{"formula": "In5Te2SeS2", "sg": "C2/m", "case": "Se_Te^0, 30-atom cell, chemical potentials of the pure elements", "xc": "BEEF-vdW", "remark": "doubtful: it includes the strain energy of another functional's geometry", "formation energy [eV]": -0.53}
{"formula": "In5GaP4As2", "sg": "P-4m2", "case": "V_As^0, 24-atom cell, chemical potentials of the pure elements", "xc": "LDA", "formation energy [eV]": 2.15}